Computed values

An O atom (neighbours Ga at 1.89 Å (which has 4 O), Zn at 1.96 Å (4 O), Zn at 2.02 Å (4 O), Ga at 2.09 Å (3 O); 3.23 Å from the defect) at an O vacancy holding one H (charge -1; as H on metal; the missing O was bonded to 2 Ga and 1 Zn; nearest metals Ga at 1.6 Å, Zn at 1.7 Å, Ga at 2.1 Å, Ga at 3.1 Å and Zn at 3.5 Å) in amorphous InGaZnO4 (cooled at 3 K/ps) was studied in r2SCAN (remark: not checked against measurements; a learned potential made the glass; it may ionize in a larger cell; metals trap two of the electrons, and in HSE06 such forms are almost never as stable as charge +1; without the cell's charged background, about 0.2 eV higher per unit of positive charge; with the core hole its sign may differ), where its O 1s binding energy shift in the initial-state approximation, relative to the O mean in the pristine film equals 0.53 eV and its initial-state O 1s core-level shift (CLS) from the same atom's binding energy in the pristine structure equals -0.40 eV. Within r2SCAN+rVV10, ZrCl₄ adsorption on fluorinated rutile-phase SnO₂(110) (4.7 F_t and 4.7 F_br per nm²) (0.78 intact molecules per nm²) (remark: partly dissociated, with a bond stretched by over 18%; a bond of the surface opens) is found to have a shortest Cl_ads–Sn_surf bond distance of 2.38 angstrom, a shortest Zr_ads–F_surf bond distance of 2.10 angstrom and a largest change in Zr–Cl bond distance upon adsorption of 0.539 angstrom. [SeO₂(OH)]⁻ = [SeO₃]²⁻ + H⁺ (aqueous) was studied in PBE0-D3(BJ)/SMD//B3LYP-D4 with no outer waters and a literature proton hydration energy (remark: the same calculation in ωB97M-V/SMD missed its lab check; the method's mean absolute error on like measurements is 4.1 log units), where its acid dissociation exponent at 25 °C equals 16.9. Within ωB97M-V//ωB97X-D3(BJ), gaseous VCl3(SMe)⁺ (singlet, cation of: trichloro(methanethiolato)vanadium) is found to have a singlet–triplet electronic energy gap (ET − ES) of 0.47 eV.